vdW-DF3-opt1 run on GaAl4AsSb4(100) surface (space group Imm2, #44), 8.6 Å slab finished: ionization potential = 5.07 eV
BEEF-vdW run on Ag2Cu (space group P-3m1, #164), substitutional Au impurity at the Ag site (AuAg) (site 2 of 3), substituted fraction x = 1/24 finished: electronic density of states near the Fermi level (within about 0.4 eV) = 0.277 states/eV per atom
hybrid DFT (HSE06) run on Na2Nb2Se3S (space group P3m1), neutral Se vacancy (site 3 of 3), 32-atom cell, from the pure elements (remark: doubtful: it includes the strain energy of another functional's geometry) finished: energy of formation = 4.04 eV
hybrid DFT (HSE06) run on LiH2OCl (space group Pmma, #51), substitutional F impurity at the O site (FO), substituted fraction x = 1/8 (remark: doubtful: it includes the strain energy of another functional's geometry) finished: substitution energy = 4.72 eV
HSEsol run on Nb4Mo, (110) surface slab, around 10 Å thick, {310} surface in the parent cubic setting, substitutional Ta on the outermost Nb sites finished: calculated band gap = 0.00 eV
hybrid DFT (HSE06) run on CaRh2Si2(100) surface (space group I4/mmm, #139), 8.1 Å slab (remark: doubtful: it includes the strain energy of another functional's geometry) finished: surface energy σ = 1.77 J/m^2
vdW-DF3-opt1 run on Cu2HgSnS4 (space group I-42m, #121), substitutional Pb impurity at the Sn site (PbSn), substituted fraction x = 1/4 (remark: doubtful: it includes the strain energy of another functional's geometry) finished: substitution energy = 0.82 eV
DFT (LDA) run on CsNO2 (space group P3121), Rb substituting for Cs, 1 in 9 finished: calculated widest gap in the density of states around EF = 2.260 eV, calculated HOMO-LUMO gap = 2.260 eV
r²SCAN-L run on SrCuBi (space group P4/nmm, #129) finished: electronic density of states near the Fermi level (within about 0.4 eV) = 0.145 states/eV per atom
r²SCAN+SOC run on HfNi6Sn (space group P4/mmm, #123), substitutional Ga impurity at the Sn site (GaSn), substituted fraction x = 1/4 (remark: doubtful: the average over energy may be far from the value at the Fermi level itself, and can even change the other way) finished: electronic density of states near the Fermi level (within about 0.4 eV) = 0.640 states/eV per atom
DFT (PBEsol) run on rock-salt UAs finished: a-axis lattice constant = 5.681 Å, ρ_calc = 11.34 g/cm³, mean nearest-neighbour distance = 2.840 Å, mean separation ⟨d⟩ between uranium and its 6 closest neighbors = 2.840 Å; vs lab value: a = 5.77 Å (NaCl type), density = 10.77 g/cm³ (face-centred cubic)
DFT (PBEsol) run on Au8In (space group C2/m) finished: a-axis lattice constant = 9.561 Å, b-axis lattice constant = 8.689 Å, cell parameter along the c axis = 4.182 Å, ρ_calc = 17.94 g/cm³, mean nearest-neighbour distance = 2.867 Å, angle β between the conventional lattice vectors a and c = 115.7 degrees
DFT (PBEsol) run on CaCuBi(010) surface (space group Pnma, #62), 4.6 Å slab finished: surface energy σ = 0.77 J/m^2
TM run on Ra2SrPo3 (space group P-3m1), (10-10) surface, 4.4 Å film (remark: doubtful: it includes the strain energy of another functional's geometry) finished: surface energy σ = 0.67 J/m^2
DFT (PBEsol) run on Zr2PdSe6 (space group C2/m), (100) surface, 9.9 Å film finished: E_vac − E_CBM = 4.85 eV
MS-B86bl run on Cu3AsS4 (space group I-42m, #121), substitutional Pb impurity at the Cu site (PbCu) (site 1 of 2), substituted fraction x = 1/15 finished: electronic density of states near the Fermi level (within about 0.4 eV) = 0.211 states/eV per atom